Simulation summary

PBE+D3(BJ) run on PtS2, two-dimensional (2D) nanosheet, two layers, turned 180°, S over S finished: binding energy of the two layers = 0.261 J/m²
rVV10 run on SeTeW, two-dimensional (2D) nanosheet, two layers, parallel, Se over a hollow finished: binding energy of the two layers = 0.431 J/m²
PBE+D3(BJ) run on IPZn2, two-dimensional (2D) nanosheet, two layers, parallel, I over I finished: binding energy of the two layers = 0.322 J/m²
SevenNet-0+D3(BJ) (machine-learned potential) run on GaInSe2, two-dimensional (2D) nanosheet, two layers, turned 180°, Se over In finished: binding energy of the two layers = 0.291 J/m²